Calculated properties

[WC] K6AsBi (P-6m2), -1% biaxial strain in the (10-10) plane: mean atomic volume = 40 Å3/atom
[LAK] Br2GeLa2 (P-3m1, trigonal), +1.12% shear deformation between [1-100] and [11-20]: calculated VBM–CBM gap = 0.6 eV
[DFT (PBEsol)] Bi2InS4I (C2/m), +3% biaxial strain in the (001) plane (remark: doubtful): reciprocal of the direction-averaged inverse hole effective mass = 0.887 mₑ
[r2SCAN meta-GGA] platinum dinitride (PtN2) (Pa-3, cubic), uniaxially strained by +0.5% along [001] (remark: doubtful): reciprocal of the direction-averaged inverse hole effective mass = 0.262 mₑ
[AM05] AuNiSn6 (R-3, rhombohedral): density of electronic states g(E) within roughly 0.2 eV on either side of the Fermi level = 0.438 states/eV per atom
[PET-OMAD-S (machine-learned potential)] Mg2PbSe2SnTe2 (P3m1, trigonal), ε_biax = -1% in the (0001) plane: mean atomic volume = 31 Å3/atom
[r2SCAN meta-GGA] rhombohedral lanthanum aluminium oxide, +3.6% shear deformation between [1-100] and [11-20] (remark: doubtful): reciprocal of the direction-averaged inverse hole effective mass = 1.518 mₑ
[rVV10] ClITeZr (R3m, rhombohedral): mean atomic volume = 31 Å3/atom